First-principles data

compound  symmetry  case  measured  functional  remark  result
SiC  P63mc  I2 stacking fault on (0001)  -  LDA on r2SCAN geometries  -  planar fault energy -35.4 mJ/m²
wurtzite InN  P63mc  C on N's site  -  DFT-r2SCAN  -  net atomic charge of C from Bader analysis, defect charge state 0 -1.39 e
tetragonal (P4mm) PbTiO$_{3}$(001) sandwiched between short-circuited Cu(001) electrodes  -  17 cation planes thick, ending in PbO, fcc Cu strained to fit the film, abrupt single-domain model, planes counted from the interface that the polarization points away from  -  r2SCAN+rVV10  not checked against measurements; the electrode is strained by up to 8.7%  LDOS at E$_{F}$ (cation plane 1) 0.057 per eV per cation; LDOS at E$_{F}$ (cation plane 2) 0.021 per eV per cation; LDOS at E$_{F}$ (cation plane 3) 0.0017 per eV per cation; LDOS at E$_{F}$ (cation plane 4) 0.00080 per eV per cation; LDOS at E$_{F}$ (cation plane 5) 3.4e-05 per eV per cation; LDOS at E$_{F}$ (cation plane 6) 3.7e-05 per eV per cation
H atom elimination from ZrHF upon gas-phase electron capture to leave the ZrF⁻ anion  -  -  -  ωB97M-V//ωB97X-D3(BJ)  not checked against measurements  thermochemical threshold at 0 K 2.16 eV
chd adsorbed on Si-terminated tetragonal WSi2(112)  -  chd: 1,3-cyclohexadiene  -  rev-vdW-DF2  -  smallest bond length between C of the adsorbate and Si of the surface 1.98 Å; d$_{max}$(C-C) within the adsorbate 1.55 Å
CHNCC adsorbed on the Al/Co-terminated CoAl(110) surface  -  -  -  optB88-vdW//rev-vdW-DF2  the same calculation in rev-vdW-DF2 missed its lab check  ΔE$_{f}$ (vs. CH$_{4}$(g), NH$_{3}$(g), H$_{2}$(g)) 5.10 eV
Zn and Ti co-doped wurtzite Al$_{0.67}$Sc$_{0.33}$N (4.17% and 4.17% of cation sites, respectively)  -  stress-free, Al$_{28}$Sc$_{16}$Ti$_{2}$Zn$_{2}$N$_{48}$ SQS supercell, one configuration, monodomain  -  DFT-PBEsol  the same calculation in r2SCAN+rVV10 missed its lab check  piezoelectric strain constant d$_{33}$ 39.3 pm/V; piezoelectric strain constant d$_{31}$ -13.8 pm/V; piezoelectric strain constant d$_{15}$ -2.5 pm/V; d33,f piezo coefficient of a clamped thin film (c-axis direction) 17.35 pm/V
atomic O adsorbed on Rh(211) precovered with 1.7 hfac per nm²  -  1.78 nm² cell, hfac: hexafluoroacetylacetonate  -  rev-vdW-DF2  this method missed its lab check on clean surfaces; the search may have missed a lower arrangement of the layer; the clean surface's cell may differ in width  E$_{ads}$ − E$_{ads}$(clean surface), positive if weaker 0.03 eV
tetragonal polymorph of HfO$_{2}$ (P42/nmc) with 6.25% of its cation sites taken by La and 6.25% by Nb  -  coherent with the (001) plane of the polar phase at -2% biaxial strain, in its own most stable orientation, one SQS supercell (Hf$_{28}$La$_{2}$Nb$_{2}$O$_{64}$)  -  r2SCAN+rVV10  the tetragonal cell is distorted, and is tetragonal only on average  mean Born effective charge on La atoms 4.27 e; mean Born effective charge on Hf atoms 5.23 e; mean Born effective charge on Nb atoms 6.06 e; mean Born effective charge on O atoms -2.61 e
atomic phosphorus adsorbed as a layer on Ru(0001)  -  surface cell area 1.02 nm²  -  RPBE//rev-vdW-DF2  -  adlayer formation energy per adsorbate at 1.0/nm², with gaseous PH$_{3}$ and H$_{2}$ as reference states -1.78 eV; adlayer formation energy per adsorbate at 3.9/nm², with gaseous PH$_{3}$ and H$_{2}$ as reference states -1.70 eV; adlayer formation energy per adsorbate at 5.9/nm², with gaseous PH$_{3}$ and H$_{2}$ as reference states -1.55 eV; adlayer formation energy per adsorbate at 7.9/nm², with gaseous PH$_{3}$ and H$_{2}$ as reference states -1.50 eV; adlayer formation energy per adsorbate at 9.8/nm², with gaseous PH$_{3}$ and H$_{2}$ as reference states -1.36 eV; adlayer formation energy per adsorbate at 11.8/nm², with gaseous PH$_{3}$ and H$_{2}$ as reference states -1.19 eV
hafnium mononitride  Fm$\bar{3}$m  Li dissolved, rich limits from the elemental reference phases or the onset of spontaneous vacancy formation, neglecting secondary compound phases  -  PBEsol on r2SCAN geometries  the same calculation in r2SCAN missed its lab check  activation energy for Hf-vacancy-mediated diffusion at equilibrium under Hf-rich conditions, referenced to the most stable site 5.65 eV; equilibrium E$_{a}$ for Hf-vacancy-assisted diffusion from the ground-state site, N-rich 3.76 eV
gas-phase reaction Mo(CO)6 → Mo(CO)5 + CO  -  -  -  PBE0-D3(BJ)  the same calculation in ωB97M-V missed its lab check  ΔH$_{r}$(T = 298 K) 170.3 kJ/mol; ΔS$_{reaction}$ (T = 298 K, P = 1 bar) 167 J/(mol K)
Lu$_{2}$AlSi$_{2}$  Immm  r2SCAN-relaxed structure, a < b < c  -  PBEsol + Boltzmann transport with a constant relaxation time  the same calculation in r2SCAN missed its lab check on Hall coefficients for a constant mean free path; so anisotropic that a polycrystal's value can lie far from the mean  normal Hall coefficient at 295 K (low field along a, negative for n-type conduction) 4.01 ×10⁻¹⁰ m³/C; ordinary Hall effect (OHE) coefficient in a weak b-axis magnetic field at 295 K (negative for electrons) 6.18 ×10⁻¹⁰ m³/C; low-field ordinary Hall coefficient R$_{H}$ at 295 K for B ∥ c 2.38 ×10⁻¹⁰ m³/C; 295 K ordinary Hall coeff. (low field, avg. over directions, − for electrons, + for holes) 4.19 ×10⁻¹⁰ m³/C
amorphous 1:3:6 indium-gallium-zinc oxide  -  O atom (neighbours Zn at 1.86 Å (which has 4 O), Zn at 1.89 Å (3 O), Zn at 1.90 Å (4 O); 2.72 Å from the defect) at an O vacancy holding one H (charge 0; as H on metal; the missing O was bonded to 4 Zn; nearest metals Zn at 2.0 Å, Zn at 2.0 Å, Zn at 2.0 Å, Zn at 2.2 Å and Zn at 3.2 Å)  -  DFT-r2SCAN  a learned potential made the glass; it may ionize in a larger cell; this form is never the stable one in HSE06  s contribution to the local spin moment in the PAW sphere 0.004 electrons; p contribution to the atom's net spin in its projector augmented-wave (PAW) sphere 0.045 electrons
stepped Si(001)-(2×1) with nonrebonded SB steps, H-terminated except at the reaction site  -  reaction SiH2Cl2(g) → SiH2Cl* + Cl* (dissociative adsorption) at two neighbouring atoms of a step's edge (bare Si and bare Si), 4.73 nm² surface cell  -  transition-state theory on r2SCAN+rVV10  this method missed its lab check on barriers; a spin crossing wasn't calculated  log10 of the rate in s⁻¹ per unoccupied site for gas-phase reactant at 1 Torr crossing the barrier at 400 °C 1.1; log10 of the rate in s⁻¹ per unoccupied site for gas-phase reactant at 1 Torr crossing the barrier at 600 °C 1.2; log10 of the rate in s⁻¹ per unoccupied site for gas-phase reactant at 1 Torr crossing the barrier at 800 °C 1.3; log10 of the rate in s⁻¹ per unoccupied site for gas-phase reactant at 1 Torr crossing the barrier at 1000 °C 1.4; common logarithm of the rate constant in s⁻¹ for the adsorbed reactant to cross the barrier at 400 °C 9.7; common logarithm of the rate constant in s⁻¹ for the adsorbed reactant to cross the barrier at 600 °C 10.2
TaNI* → TaI* + N* on ε-TaN(10$\bar{1}$1) (N-terminated)  -  -  -  optB88-vdW//rev-vdW-DF2  this method puts whole depositions too far uphill  ΔE$_{rxn}$ (species adsorbed separately) 0.91 eV
HfO2/SiO2 on Si(001) (model 2)  -  O atom (bonded to 3 Hf at 2.07 to 2.09 Å; 4.5 Å into the amorphous HfO2 from the SiO2/HfO2 interface nearest the channel's lower face) in a stack  -  DFT-HSE06  one small model of the interface  ground-state intrinsic atomic orbital (IAO) charge on the oxygen atom -0.77 e
low-density a-InGaZnO$_{4}$ model with ρ = 5.24 g·cm⁻³  -  O atom (bonded to 1 In, 1 Ga and 1 Zn; 3.06 Å from the defect) at an O vacancy holding one H (charge +1; as H on metal; the missing O was bonded to 2 In and 2 Zn; nearest metals In at 2.0 Å, Zn at 2.2 Å, In at 2.2 Å, Zn at 2.3 Å and Ga at 3.4 Å)  -  DFT-r2SCAN  not checked against measurements; a learned potential made the glass; without the cell's charged background, about 0.2 eV higher per unit of positive charge; with the core hole its sign may differ  O 1s BE shift (initial state only) vs. mean O BE of the defect-free film -0.09 eV; initial-state oxygen 1s core-electron binding energy minus that of the same atom without the defect -0.04 eV
a free-standing (101) film of 6 cation layers cut from rutile (P42/mnm) TiO2  -  2×1 cell, with 7 H2O taken up on each face per 50 Å² cell  -  one-shot HSE06 on r2SCAN+rVV10 orbitals and geometries  not checked against measurements; some molecules are loosely bound and turn easily; sensitive to the arrangement of H; one-shot gaps come out too wide in this compound; the k-mesh can miss a band edge  χ (face with higher E$_{vac}$) 3.65 eV; electron affinity (E$_{vac}$ − E$_{C}$), lower-E$_{vac}$ surface 3.53 eV; calculated energy gap (counting any surface states) 3.98 eV
amorphous Si3N4 with 4.3 NH2 and 4.3 NH per nm²  -  reaction MoOF4 → MoOF3* + F*, 1.16 nm² cell  -  r2SCAN+rVV10  one patch of a glass that a learned potential made; the slab has a lower form  Bader charge of the reacting Si atom at the transition state 3.19 e; Bader charge of the reacting N atom at the transition state -1.71 e; Bader charge of the reacting Mo atom at the transition state 2.91 e; Bader charge of the reacting F atom at the transition state -0.84 e
two-atom system of uncharged Ga and Sn in free space  -  pair potential normalized to the Coulomb repulsion of the bare nuclei, lowest electronic state obtained  -  scalar-relativistic r2SCAN  not checked against measurements  screening function at an interatomic distance of 1.3 Å 0.00249; screening function at an interatomic distance of 1.4 Å 0.00172; screening function at an interatomic distance of 1.5 Å 0.00118; screening function at an interatomic distance of 1.6 Å 0.000785; screening function at an interatomic distance of 1.8 Å 0.000296; screening function at an interatomic distance of 2 Å 3.96e-05
gas-phase reaction B(NH2)3 → B(NH2)2 + NH2  -  -  -  ωB97M(2)//PBE0-D3(BJ)  not checked against measurements  BDE at 298 K 524.6 kJ/mol
SiO$_{2}$ film on the Si(110) substrate  -  Si atom (bonded to 4 O at 1.61 to 1.63 Å; 5.5 Å into the amorphous SiO2 from the interface) in a stack  -  r2SCAN ΔSCF on HSE06 geometries  atoms' shifts narrowly missed their lab check; one small model of the interface; the frozen core made Si's shifts 12% too large in test molecules; includes this model's interface dipole  core-level shift (CLS) of Si 2p from its mean binding energy at interior sites of the silicon layer 3.98 eV
dissociation of adsorbed CH$_{2}$CCH$_{2}$ into CH$_{2}$CCH* and H* on Al-terminated θ-CuAl$_{2}$(001)  -  -  -  rev-vdW-DF2  the surface itself rearranges  carbon-hydrogen distance in the activated complex (bond being broken) 1.62 Å; abs(ν$_{imag}$) at the TS, rigid slab 934 cm^-1; net adsorbate charge at the transition state from Bader analysis -2.48 e; ZPE correction to E$_{a}$,fwd -0.19 eV
the reaction BC* → B* + C* on Al/Rh-terminated RhAl(110)  -  -  -  harmonic transition-state theory on optB88-vdW//rev-vdW-DF2  the same calculation in rev-vdW-DF2 missed its lab check on barriers  log10 of the forward rate coefficient in s⁻¹ at 200 °C -2.6; log10 of the forward rate coefficient in s⁻¹ at 300 °C 0.2; log10 of the forward rate coefficient in s⁻¹ at 400 °C 2.1; log10 k$_{b}$ (s⁻¹ per site, unit coverages) at 300 °C 6.5
In2O3 (Ia-3) with Al on 3.12% of the In sites (9.5×10²⁰ cm⁻³)  -  periodic array of neutral dopants, site beside 6 O, at the undoped r2SCAN lattice, site symmetry -3, no spin-orbit coupling  -  TASK on r2SCAN geometries  not checked against measurements; another form is close in energy, and other methods may prefer it  impurity scattering potential for electrons (rms matrix element times cell volume) at q = 0.62 Å⁻¹ and 1.21 eV from the conduction band edge 29 eV Å³
direct dissociation of CF* to adsorbed C and adsorbed F over Mo(110)  -  -  -  harmonic transition-state theory on rev-vdW-DF2  this method missed its lab check on barriers  log10 of the forward rate coefficient in s⁻¹ at 200 °C 6.4; log10 of the forward rate coefficient in s⁻¹ at 300 °C 7.5; log10 of the forward rate coefficient in s⁻¹ at 400 °C 8.3; log10 k$_{b}$ (s⁻¹ per site, unit coverages) at 300 °C -5.5
the gas-phase ion-pair formation e⁻ + InMe2(NEtMe) → InMe(NEtMe)⁺ + CH3⁻ + e⁻  -  -  -  ωB97M-V//ωB97X-D3(BJ)  not checked against measurements  thermochemical threshold at 0 K 8.59 eV
La-doped antipolar orthorhombic Pbca HfO$_{2}$ with 12.5% La on the cation sites and 3.12% charge-compensating O vacancies on the O sites  -  unstressed, disorder represented by a single Hf$_{28}$La$_{4}$O$_{62}$ quasirandom cell  -  DFT-r2SCAN  not checked against measurements  pseudocubic lattice parameter, shortest axis 5.072 Å; intermediate pseudo-cubic cell parameter 5.158 Å; largest of the three pseudocubic cell lengths 5.289 Å
gaseous HBr  -  name: hydrogen bromide  -  ωB97M-V without VV10//ωB97X-D3(BJ)  -  dipole moment 0.82 D
amorphous gallium zinc oxide (1:1 Ga:Zn) with one O replaced by Cl  -  O site, d(Ga–O) = 1.83, 1.88 Å and d(Zn–O) = 1.99 Å in the defect-free cell  -  HISS  a learned potential made the glass; not checked against measurements; one site in one model; includes a lasting rearrangement of the glass  transition level (1+/1-) below E$_{c}$ 0.25 eV
pentatitanium trisilicide  P6$_{3}$/mcm  (10$\bar{1}$1) facet, outer planes as cut: Ti2/Si/Ti/TiSi at depths of 0.0/0.6/0.7/1.0 Å  Ti5Si3 (P63/mcm): work function = 3.71 eV  r2SCAN+rVV10//rev-vdW-DF2  not checked against measurements  vacuum work function 3.64 eV